DFT results

- 4H-silicon carbide, complex of a C-on-Si antisite and substitutional Sc on the Si site, 4H polytype, charge 0, spin 1/2, on the hexagonal site of Si and the quasi-cubic site of Si, about Cs symmetry, nucleus: C with 3 C at 1.41 to 1.55 Å, part of the defect, 2.74 Å from the atom with the most spin: PBEsol on HSE06 geometries isotropic ¹³C hyperfine coupling constant 11.0 MHz, anisotropic ¹³C HFC A_aniso (A∥ = A_iso + 2A_aniso) -0.59 MHz, Voronoi spin population of the atom 0.003 electrons
- cubic diamond (carbon), complex of Al at a substitutional site and Mg at a substitutional site, charge +1, spin 1, about C3v symmetry, nucleus: C with 4 C at 1.53 to 1.55 Å, 2.38 Å from the atom with the most spin, mean of 3 alike: PBEsol on HSE06 geometries isotropic ¹³C hyperfine coupling constant 9.84 MHz, anisotropic ¹³C HFC A_aniso (A∥ = A_iso + 2A_aniso) 2.14 MHz, Voronoi spin population of the atom 0.031 electrons